Calculated properties

When a surface Hf atom (bonded to 4 O, and to 2 Cl of the adsorbate; 0.8 Å below the adsorbate-free surface's top heavy atom) beside intact adsorbed ZrCl4 on bare, unpassivated (001) surface of the monoclinic polymorph of HfO₂ (coverage 0.95 per nm²) is calculated with r²SCAN ΔSCF on r²SCAN+rVV10 geometries (remark: its lab check passed, but had no case like this; the surface is metastable, as it has a lower form; partly dissociated, with a bond stretched by over 18%; a bond of the surface opens; less sure for a transition metal in a compound), the Hf 4f7/2 chemical shift referenced to the substrate's own Hf 4f7/2 line is 0.29 eV, the initial-state contribution to the Hf 4f7/2 core-level shift relative to the substrate peak is 0.21 eV and the final-state (screening) contribution to the Hf 4f7/2 binding energy shift from the substrate line is 0.08 eV.